We ran DFT-PBEsol on the polar Pca2₁ phase of ZrO2 with 9.38 cat.% Ba and compensating vacancies on 4.69% of O sites (fully relaxed, one Zr29Ba3O61 special quasirandom structure (SQS), single-domain, x_1 along the long axis and x_3 along P, with P referenced to fluorite) (remark: not checked against measurements; the polar phase is strongly distorted) and found that its d33 is -2.2 pm/V, its d31 is 3.5 pm/V, its d32 is -4.1 pm/V, its d15 is 8.6 pm/V, its d24 is 7.7 pm/V and its clamped-film piezoelectric coefficient d33,f along c is -2.54 pm/V. When wurtzite AlN alloyed with Ca and Ge at 12.5% and 12.5% of the cation sites, respectively (zero external stress, random alloy modelled by one Al36Ca6Ge6N48 SQS, no domain walls) is calculated with DFT-r2SCAN (remark: the same calculation in r2SCAN+rVV10 missed its lab check), the d33 is 5.7 pm/V, the d31 is -2.4 pm/V, the d15 is -3.6 pm/V and the clamped-film piezoelectric coefficient d33,f along c is 4.13 pm/V. We ran r2SCAN+rVV10 on polar orthorhombic (Pca21) Hf0.5Zr0.5O2 with Gd on 6.25% of the cation sites and F on 3.12% of the anion sites (stress-free, one quasi-random Hf15Zr15Gd2O62F2 cell, single domain, axis 1 the long one and 3 along the polarization as counted from fluorite) (remark: not checked against measurements) and found that its d33 is -2.5 pm/V, its d31 is -2.3 pm/V, its d32 is -2.4 pm/V, its d15 is -2.7 pm/V, its d24 is 7.7 pm/V and its clamped-film piezoelectric coefficient d33,f along c is -4.09 pm/V. When polar orthorhombic (Pca21) ZrO2 with La on 6.25% of the cation sites and compensating vacancies on 1.56% of the O sites (stress-free, one quasi-random Zr30La2O63 cell, single domain, axis 1 the long one and 3 along the polarization as counted from fluorite) is calculated with DFT-r2SCAN (remark: not checked against measurements), the d33 is -2.0 pm/V, the d31 is -4.1 pm/V, the d32 is -3.3 pm/V, the d15 is -5.3 pm/V, the d24 is 8.4 pm/V and the clamped-film piezoelectric coefficient d33,f along c is -4.28 pm/V. We ran DFT (LDA) on wurtzite AlN alloyed with In and Gd at 12.5% and 12.5% of the cation sites, respectively (zero external stress, random alloy modelled by one Al36In6Gd6N48 SQS, no domain walls) (remark: the same calculation in r2SCAN+rVV10 missed its lab check) and found that its d33 is 9.1 pm/V, its d31 is -4.1 pm/V, its d15 is -5.3 pm/V and its clamped-film piezoelectric coefficient d33,f along c is 5.82 pm/V. We ran DFT-r2SCAN on wurtzite AlN with Gd on 25% of the cation sites (stress-free, one quasi-random Al36Gd12N48 cell, single domain) (remark: the same calculation in r2SCAN+rVV10 missed its lab check) and found that its d33 is 9.8 pm/V, its d31 is -4.4 pm/V, its d15 is -5.2 pm/V and its clamped-film piezoelectric coefficient d33,f along c is 6.07 pm/V. When wurtzite GaN with Mg on 12.5% of the cation sites and Ti on 12.5% of the cation sites (stress-free, one quasi-random Ga36Mg6Ti6N48 cell, single domain) is calculated with r2SCAN+rVV10 (remark: this method missed its lab check), the d33 is 5.1 pm/V, the d31 is -2.2 pm/V, the d15 is -2.9 pm/V and the clamped-film piezoelectric coefficient d33,f along c is 3.58 pm/V. We ran DFT-r2SCAN on the polar Pca2₁ phase of HfO2 with 12.5 cat.% Tb and compensating vacancies on 3.12% of O sites (fully relaxed, one Hf28Tb4O62 special quasirandom structure (SQS), single-domain, x_1 along the long axis and x_3 along P, with P referenced to fluorite) (remark: not checked against measurements) and found that its d33 is -0.9 pm/V, its d31 is -0.3 pm/V, its d32 is -2.4 pm/V, its d15 is 1.4 pm/V, its d24 is 8.0 pm/V and its clamped-film piezoelectric coefficient d33,f along c is -1.79 pm/V. We ran r2SCAN+rVV10 on In/Ta co-substituted Pca2₁ HfO2 (In on 6.25% of cation sites, Ta on 6.25% of cation sites) (fully relaxed, one Hf28In2Ta2O64 special quasirandom structure (SQS), single-domain, x_1 along the long axis and x_3 along P, with P referenced to fluorite) (remark: not checked against measurements) and found that its d33 is -2.1 pm/V, its d31 is -3.4 pm/V, its d32 is -1.6 pm/V, its d15 is -2.7 pm/V, its d24 is 6.6 pm/V and its clamped-film piezoelectric coefficient d33,f along c is -3.57 pm/V. When wurtzite AlN with Be on 12.5% of the cation sites and Sn on 12.5% of the cation sites (stress-free, one quasi-random Al36Be6Sn6N48 cell, single domain) is calculated with DFT-r2SCAN (remark: the same calculation in r2SCAN+rVV10 missed its lab check), the d33 is 5.8 pm/V, the d31 is -2.4 pm/V, the d15 is -2.5 pm/V and the clamped-film piezoelectric coefficient d33,f along c is 4.34 pm/V. When wurtzite AlN containing 4.17 at.% boron relative to total cations (zero external stress, random alloy modelled by one Al46B2N48 SQS, no domain walls) is calculated with DFT-PBEsol (remark: the same calculation in r2SCAN+rVV10 missed its lab check), the d33 is 5.7 pm/V, the d31 is -2.4 pm/V, the d15 is -2.8 pm/V and the clamped-film piezoelectric coefficient d33,f along c is 4.30 pm/V. We ran DFT (LDA) on the polar Pca2₁ phase of Hf0.5Zr0.5O2 with 6.25 cat.% Pb and compensating vacancies on 3.12% of O sites (fully relaxed, one Hf15Zr15Pb2O62 special quasirandom structure (SQS), single-domain, x_1 along the long axis and x_3 along P, with P referenced to fluorite) (remark: not checked against measurements) and found that its d33 is -2.9 pm/V, its d31 is -1.2 pm/V, its d32 is -3.5 pm/V, its d15 is -1.6 pm/V, its d24 is 7.9 pm/V and its clamped-film piezoelectric coefficient d33,f along c is -4.49 pm/V. When the polar Pca2₁ phase of HfO2 with 12.5 cat.% Cr and compensating vacancies on 3.12% of O sites (fully relaxed, one Hf28Cr4O62 special quasirandom structure (SQS), single-domain, x_1 along the long axis and x_3 along P, with P referenced to fluorite) is calculated with DFT-PBEsol (remark: not checked against measurements), the d33 is -1.6 pm/V, the d31 is -1.7 pm/V, the d32 is -1.9 pm/V, the d15 is -2.2 pm/V, the d24 is 6.9 pm/V and the clamped-film piezoelectric coefficient d33,f along c is -2.78 pm/V. When wurtzite GaN with Yb on 8.33% of the cation sites (stress-free, one quasi-random Ga44Yb4N48 cell, single domain) is calculated with DFT-PBEsol (remark: the same calculation in r2SCAN+rVV10 missed its lab check), the d33 is 4.7 pm/V, the d31 is -2.2 pm/V, the d15 is -3.5 pm/V and the clamped-film piezoelectric coefficient d33,f along c is 3.22 pm/V. When Zr-substituted wurtzite Zn0.67Mg0.33O (cation-site fraction 2.08%) with compensating cation vacancies (cation-site fraction 2.08%) (zero external stress, random alloy modelled by one Zn30Mg16ZrO48 SQS, no domain walls) is calculated with DFT-PBEsol (remark: the same calculation in r2SCAN+rVV10 missed its lab check), the d33 is 27.5 pm/V, the d31 is -10.9 pm/V, the d15 is -10.0 pm/V and the clamped-film piezoelectric coefficient d33,f along c is 12.36 pm/V. We ran DFT-PBEsol on In/Ta co-substituted Pca2₁ ZrO2 (In on 3.12% of cation sites, Ta on 3.12% of cation sites) (fully relaxed, one Zr30InTaO64 special quasirandom structure (SQS), single-domain, x_1 along the long axis and x_3 along P, with P referenced to fluorite) (remark: not checked against measurements) and found that its d33 is -2.5 pm/V, its d31 is -3.0 pm/V, its d32 is -2.8 pm/V, its d15 is -3.3 pm/V, its d24 is 9.5 pm/V and its clamped-film piezoelectric coefficient d33,f along c is -4.36 pm/V.